Simulation summary

Compound & System & Method & Remark & Result \\
\hline
surface step IrF$_6$* + Si* → IrF$_5$* + SiF* on the (111) face of iridium & - & RPBE//rev-vdW-DF2 & - & activation barrier from the separately adsorbed reactants 0.75 eV \\
amorphous-phase InGaZnO$_4$ & Ga atom (neighbours O at 1.83, 1.87, 1.88 and 1.88 Å; nearest metal Ga at 2.92 Å; 4.43 Å from the defect) at an O vacancy (charge +1; the missing O was bonded to 2 In and 1 Zn; nearest metals In at 1.9 Å, In at 1.9 Å, Zn at 2.9 Å, Zn at 3.4 Å and Ga at 3.6 Å) & HSE06 on r²SCAN geometries & not checked against measurements; a learned potential made the glass; this method's Ga and In couplings were 30 to 70% too small in two measured radicals; the isotropic part lacks core polarization; this form is never the stable one in HSE06 & isotropic ⁶⁹Ga hyperfine coupling 20.0 MHz; principal ⁶⁹Ga hyperfine value (smallest in size) 17.3 MHz; principal ⁶⁹Ga hyperfine value (middle in size) 17.6 MHz; principal ⁶⁹Ga hyperfine value (largest in size) 25.1 MHz \\
amorphous InGaZnO_x (In/Ga/Zn molar ratio 5/1/3) & O atom (bonded to 3 In and 1 Zn; 3.56 Å from the defect) at an O vacancy (charge 0; the missing O was bonded to 2 In and 1 Zn; nearest metals In at 1.4 Å, In at 2.1 Å, Zn at 2.2 Å, In at 3.2 Å and Zn at 3.3 Å) & r²SCAN & not checked against measurements; a learned potential made the glass; with the core hole its sign may differ & initial-state O 1s binding-energy shift (relative to its element's mean in the defect-free film) 0.02 eV; initial-state O 1s binding-energy shift (relative to the same atom without the defect) -0.08 eV \\
aqueous deprotonation C$_4$H$_6$NO$_4$⁻ → C$_4$H$_5$NO$_4$²⁻ + H⁺ & ligand, in any protonation state: L-aspartate & r²SCAN-D4/SMD//B3LYP-D4 with 12 explicit outer waters & the method's mean absolute error on like measurements is 2.0 log units & pKa at 25 °C 8.7 \\